La2AgAl7 in P4mm, neutral Al vacancy (site 4 of 5), 40-atom cell | vdW-DF-cx | density of states within about 0.4 eV of the Fermi level 0.357 states/eV per atom
SrMgIn₃(100) in I4̄m2, 4.7-Å-thick slab | DFT-PBEsol (remark: doubtful) | work function 3.49 eV
BaAg2IrF8 in P2/m, neutral F vacancy (2-fold site), 36-atom cell | vdW-DF-cx | density of states within about 0.4 eV of the Fermi level 0.472 states/eV per atom | spin polarisation near the Fermi level -29.86 % | net spin moment of the cell 1.947 μB | largest spin moment on one atom 0.576 μB
CuMnBiSe₃(010) in P2₁/m, 7.8-Å-thick slab | HISS (remark: not the ground state) | largest spin moment on one atom 4.568 μB
ScAl2Si in I-4m2, neutral Sc vacancy, 36-atom cell | HSEsol | density of states within about 0.4 eV of the Fermi level 0.300 states/eV per atom
Pb4SnTe5 in I4/mmm | DFT (LDA) | electron effective mass 0.12 m_e
BaScAuSe₃ in Cmcm, point defect Sr_{Ba}, substitution level 1/6 | DFT-PBEsol | calculated widest gap near the Fermi level 0.702 eV | calculated gap between filled and empty levels 0.702 eV
VSe₂H in R3m | optB88-vdW | volume 15.6 Å³/atom
TiCo5 in Cmmm, (100) surface, 7.0 Å film | optB88-vdW (remark: doubtful: it includes the strain energy of another functional's geometry) | surface energy 2.97 J/m2
SiSbTe3 in R-3, sheet, 1 layer | vdW-DF2 | ionization potential 5.09 eV
BaMnRhP₂ in F222 | DFT-PBEsol | lattice constant a 5.534 Å | lattice constant b 5.536 Å | lattice constant c 12.09 Å | density 6.405 g/cm³ | mean distance to the nearest neighbour 2.483 Å | mean distance from P to its 4 nearest neighbours 2.268 Å
SrMgPd4Sn2 in R-3m, (11-20) surface, 6.8 Å film | DFT-PBEsol | work function 4.01 eV
alpha-copper(II) orthovanadate, point defect P_{O} (site 2 of 4), substitution level 1/16 | DFT-PBEsol | substitution energy 2.28 eV
Fe₂Pd₈Ag, (100) film, thickness ≈ 13 Å, indices referred to the ordered cell, Ni substituted for the outermost Fe | DFT-HSE06 | magnetic moment 0.65 μB/atom
Ge₃Bi₁₂Si₂Te₁₉ in P31m, middle impurity pair | PET-OMat-S (machine-learned potential) (remark: doubtful: it includes the strain energy of another functional's geometry) | interaction energy of the pair (negative for attraction) -0.347 eV
CsHSe in P21/m, (010) surface, 11.1 Å film | DFT-HSE06 | ionization potential 4.92 eV
ordered W₀.₈Mo₀.₂(100) in I4/m, 10.6-Å-thick slab | HISS (remark: doubtful: it includes the strain energy of another functional's geometry) | surface energy 4.48 J/m2
In₂AlAsSb₂ in Pm, point defect Vac_{Al}⁰ (next to 2 As and 2 Sb), 24 atoms per supercell, pure elements as reference | vdW-DF2 (remark: doubtful: it includes the strain energy of another functional's geometry) | formation energy 1.45 eV
CsAlH₂(100) in Cmcm, 5.9-Å-thick slab | vdW-DF | calculated band gap 0.95 eV
Y₂SbTe(110) in P4/mmm, 18.3-Å-thick slab | DFT-r2SCAN (remark: doubtful) | work function 3.22 eV
AlNbO4 in F-43m, N substituting for O, 1 in 16 | DFT-r2SCAN | lattice constant a 8.301 Å | mean distance from the doped site to its 2 nearest neighbours 1.872 Å | change in volume per atom 1.017 %
TaNi in P4/mmm | HSEsol | density of states within about 0.4 eV of the Fermi level 0.727 states/eV per atom
Mg₂PdAu₈(001) in C2/m, 6.2-Å-thick slab | DFT-HSE06 (remark: doubtful: it includes the strain energy of another functional's geometry) | surface energy 1.07 J/m2
tetragonal silver indium sulfide, point defect Ga_{In}, substitution level 1/10 | r²SCAN50 | calculated widest gap near the Fermi level 4.299 eV | calculated gap between filled and empty levels 4.299 eV [measured: undoped AgInS2 (chalcopyrite, I-42d): band gap = 1.9 eV (direct, at unspecified low temperature, electroreflectance)]
Ge₂Si₁₀H₃, sheet, F-terminated in place of the outermost H | DFT-PBEsol | mean distance to the nearest neighbour 2.071 Å | height between the outermost atoms 13.70 Å | distance from a replaced site to the nearest atom of the rest of the film 1.605 Å
molybdenum phosphide in P3m1, point defect K_{Mo}, substitution level 1/18 | SCAN+rVV10 (remark: doubtful: it includes the strain energy of another functional's geometry) | substitution energy 5.36 eV
Sr₂Ag₂In(101) in P4/mbm, 9.4-Å-thick slab | DFT (LDA) | calculated band gap 0.00 eV
Na₂SrSnCl₆ in R3, point defect Sr_{Na}⁰ (site 1 of 2), 30 atoms per supercell, pure elements as reference | PET-OMat-S (machine-learned potential) | formation energy -0.69 eV
YAgS₂ in P3m1 | r²SCAN+D3(BJ)-ATM | volume 23.0 Å³/atom
TiPdPb in F4̄3m, point defect Al_{Pb}, substitution level 1/8 | DFT (LDA) (remark: doubtful: it includes the strain energy of another functional's geometry) | substitution energy -0.34 eV
TaRhCoZn in I-4m2, neutral Co-on-Rh antisite, 32-atom cell | SOGGA | density of states within about 0.4 eV of the Fermi level 0.445 states/eV per atom
Cs₂MgMnF₆ in P4/mmm | PBEsol+DMFT | largest lasting moment of a d shell in the paramagnet 4.925 μB | largest instantaneous moment of a d shell 4.933 μB